Task: estimate the vdW-DF-C09 result for MgSiN$_{2}$ (P3m1).
Answer: formation energy -1.13 eV/atom